{"compound": "SrNiO3 (strontium nickelate)", "space_group": "Pnma, no. 62", "system": "(001) surface, 10.7 Å film", "method": "MACE-MPA-0 (machine-learned potential)", "remark": "doubtful", "surface energy [J m⁻²]": 1.01}